Simulation summary

With PET-OMat-S (machine-learned potential), we obtain for CdZnSSe in R3m a wavenumber of the lowest-lying optical phonon at the Brillouin zone centre (negative if imaginary) of 48.23 cm-1.
With r2SCAN, we obtain for trigonal CdHg2Te3 in P3m1, No. 156 a wavenumber of the lowest-lying optical phonon at the Brillouin zone centre (negative if imaginary) of 19.97 cm-1.
With MACE-MPA-0 (machine-learned potential), we obtain for tetragonal Sr2TiSnO6 in P4/mmm, No. 123 (at the lattice parameters of Ba2TiSnO6) a wavenumber of the lowest-lying optical phonon at the Brillouin zone centre (negative if imaginary) of -291.9 cm-1.
With GFN1-xTB (tight binding), we obtain for Ga2AlPAs2 in I-4m2 a wavenumber of the lowest-lying optical phonon at the Brillouin zone centre (negative if imaginary) of 60.92 cm-1.
Calculations on tetragonal CsAgO in I4/mmm, No. 139 (relaxed from I4/mmm) with PBEsol yield a wavenumber of the lowest-lying optical phonon at the Brillouin zone centre (negative if imaginary) of 34.33 cm-1, an average high-frequency dielectric constant of 4.013 and a static refractive index n(0) averaged over directions of 2.003.
With SevenNet-0 (machine-learned potential), we obtain for tetragonal Sn2Zn3As2O2 in I4/mmm, No. 139 a wavenumber of the lowest-lying optical phonon at the Brillouin zone centre (negative if imaginary) of -194.4 cm-1.
Calculations on trigonal SnSi5 in P3m1, No. 156 ((0001) biaxial strain, ε = +2.4%) with LDA yield a wavenumber of the lowest-lying optical phonon at the Brillouin zone centre (negative if imaginary) of 69.88 cm-1.
With MACE-MPA-0 (machine-learned potential), we obtain for GdGa2AlO6 in R3 a wavenumber of the lowest-lying optical phonon at the Brillouin zone centre (negative if imaginary) of 125.6 cm-1.
With SevenNet-l3i5 (machine-learned potential), we obtain for rhombohedral InGaAl2S6 in R3, No. 146 a wavenumber of the lowest-lying optical phonon at the Brillouin zone centre (negative if imaginary) of 79.68 cm-1.
Calculations on rhombohedral SiC in R-3m, No. 166 with AM05 yield a wavenumber of the lowest-lying optical phonon at the Brillouin zone centre (negative if imaginary) of 192.9 cm-1.
With PBE, we obtain for trigonal GaAlPSb in P3m1, No. 156 a wavenumber of the lowest-lying optical phonon at the Brillouin zone centre (negative if imaginary) of 67.09 cm-1.
Calculations on rhombohedral LuAlO3 in R3c, No. 161 with PBE yield a wavenumber of the lowest-lying optical phonon at the Brillouin zone centre (negative if imaginary) of 116.9 cm-1, an average high-frequency dielectric constant of 3.935, a static refractive index n(0) averaged over directions of 1.984 and an optical anisotropy Δn (ne − no) of -0.035. In the lab, LuAlO3 (Pnma) shows a refractive index of 1.94 (single crystal, at 365 nm, Ce-activated).
With MACE-MPA-0 (machine-learned potential), we obtain for rhombohedral KLuS2 in R-3m, No. 166 (at 0.5 gigapascals) a wavenumber of the lowest-lying optical phonon at the Brillouin zone centre (negative if imaginary) of 95.35 cm-1.
Calculations on orthorhombic SrBiCuS3 in Cmcm, No. 63 with BLYP yield a wavenumber of the lowest-lying optical phonon at the Brillouin zone centre (negative if imaginary) of 35.57 cm-1.
Calculations on AlB2-type MgB2 in P6/mmm with PET-OMAD-S (machine-learned potential) yield a wavenumber of the lowest-lying optical phonon at the Brillouin zone centre (negative if imaginary) of 326.8 cm-1.
With MACE-MPA-0+D3(BJ) (machine-learned potential), we obtain for rhombohedral ScZnInO4 in R3m, No. 160 a wavenumber of the lowest-lying optical phonon at the Brillouin zone centre (negative if imaginary) of 76.87 cm-1.
Calculations on rhombohedral InGaO3 in R-3, No. 148 ((0001) biaxial strain, ε = +2%) with SevenNet-l3i5+D3(BJ) (machine-learned potential) yield a wavenumber of the lowest-lying optical phonon at the Brillouin zone centre (negative if imaginary) of 127.2 cm-1.
With MACE-MPA-0 (machine-learned potential), we obtain for cubic NbO in Pm-3m, No. 221 a wavenumber of the lowest-lying optical phonon at the Brillouin zone centre (negative if imaginary) of 63.67 cm-1.
With PET-OMAD-S (machine-learned potential), we obtain for a 2D sheet of TlBr (ε_biax = +3.2% in plane) a wavenumber of the lowest-lying optical phonon at the Brillouin zone centre (negative if imaginary) of 20.51 cm-1.
With PET-OMAD-S (machine-learned potential), we obtain for hexagonal Li6PBi in P-6m2, No. 187 ((0001) biaxial strain, ε = +1.5%) a wavenumber of the lowest-lying optical phonon at the Brillouin zone centre (negative if imaginary) of 74.87 cm-1.
With PBEsol, we obtain for hexagonal Li2PbSi in P63/mmc, No. 194 a wavenumber of the lowest-lying optical phonon at the Brillouin zone centre (negative if imaginary) of -95.15 cm-1.
With r2SCAN, we obtain for rhombohedral Bi in R-3m, No. 166 a wavenumber of the lowest-lying optical phonon at the Brillouin zone centre (negative if imaginary) of 87.57 cm-1.
With PBE, we obtain for tetragonal Al3NP2 in I-4m2, No. 119 a wavenumber of the lowest-lying optical phonon at the Brillouin zone centre (negative if imaginary) of 128.5 cm-1.
With rigid-ion Morse (force field), we obtain for trigonal Ba3Zr2SnO9 in P-3m1, No. 164 a wavenumber of the lowest-lying optical phonon at the Brillouin zone centre (negative if imaginary) of 103.9 cm-1.
With PBE, we obtain for orthorhombic Si2CSn in Pmm2, No. 25 a wavenumber of the lowest-lying optical phonon at the Brillouin zone centre (negative if imaginary) of 140.1 cm-1.
Calculations on hexagonal close-packed Li ((11-20) biaxial strain, ε = +3.6%) with r2SCAN yield a wavenumber of the lowest-lying optical phonon at the Brillouin zone centre (negative if imaginary) of 91.87 cm-1.
Calculations on tetragonal NaSr2SiI in P4mm, No. 99 ([100], [001] shear strain component = +2.25%) with PET-MAD-S 1.6 (machine-learned potential) yield a wavenumber of the lowest-lying optical phonon at the Brillouin zone centre (negative if imaginary) of 43.50 cm-1.
Calculations on Sr2ZrSnO6 in P4/m with rigid-ion Morse (force field) yield a wavenumber of the lowest-lying optical phonon at the Brillouin zone centre (negative if imaginary) of 81.78 cm-1.
With r2SCAN, we obtain for Tc2Al in I4/mmm (-2.25% uniaxial strain along [001], other dimensions held) a wavenumber of the lowest-lying optical phonon at the Brillouin zone centre (negative if imaginary) of 280.9 cm-1.
With PET-OMat-S (machine-learned potential), we obtain for tetragonal Au4Al5In3 in P-42m, No. 111 a wavenumber of the lowest-lying optical phonon at the Brillouin zone centre (negative if imaginary) of 51.95 cm-1.
With EAM (force field), we obtain for orthorhombic CoAg2Cu in Pmm2, No. 25 a wavenumber of the lowest-lying optical phonon at the Brillouin zone centre (negative if imaginary) of 83.69 cm-1.
With LDA, we obtain for orthorhombic Al4PAs3 in Amm2, No. 38 a wavenumber of the lowest-lying optical phonon at the Brillouin zone centre (negative if imaginary) of 74.13 cm-1.